Calculated properties

Within PBEsol, Cu (Fm-3m) is found to have a bulk modulus of 166 GPa. In experiments on it, the bulk modulus is 140 GPa (fcc).
WCrGe2Si2 (Amm2) was studied in MACE-MPA-0 (machine-learned potential), where its bulk modulus equals 171 GPa.
Within MACE-MPA-0 (machine-learned potential), hexagonal GaIn2O6Sc (#187) (in the In2ScAlO6 lattice) is found to have a bulk modulus of 172 GPa.
fluorite-type PtAl2 (Fm-3m) was studied in r²SCAN, where its bulk modulus equals 143 GPa.
rhombohedral Ag3BiSe3 (#161) was studied in PET-OMat-S+D3(BJ) (machine-learned potential), where its bulk modulus equals 34 GPa.
Within GFN1-xTB (tight binding), fcc Ti is found to have a bulk modulus of 153 GPa. In experiments on Ti (hexagonal, P63/mmc), the bulk modulus is 105 GPa.
Within r²SCAN, trigonal SeTe2Zn3 (#156) is found to have a bulk modulus of 54 GPa.
Within SevenNet-l3i5 (machine-learned potential), rhombohedral GeHfO6Zn2 (#146) is found to have a bulk modulus of 190 GPa.
hexagonal HfN2W (#174) was studied in PET-OMat-S (machine-learned potential), where its bulk modulus equals 286 GPa.
rhombohedral BaFe2HfO6 (#146) was studied in PET-OMat-S+D3(BJ) (machine-learned potential), where its bulk modulus equals 128 GPa.
rhombohedral MgO7Zn6 (#160) was studied in rigid-ion Morse (force field), where its bulk modulus equals 147 GPa.
Within MACE-MPA-0+D3(BJ) (machine-learned potential), rhombohedral GaInN4Y2 (#160) (remark: doubtful: the cell is unstable against strain in DFT) is found to have a bulk modulus of 163 GPa.